We ran r²SCAN on pyrochlore scandium pyrogermanate and found that its electronic permittivity by r2SCAN is 4.40.

When colquiriite lithium calcium aluminum fluoride is calculated with r²SCAN, the electronic permittivity by r2SCAN is 1.99.